orthorhombic CdGeLi2Se2Te2 (Fmm2)
functional: PET-OMAD-S (machine-learned potential)
bulk modulus: 32 GPa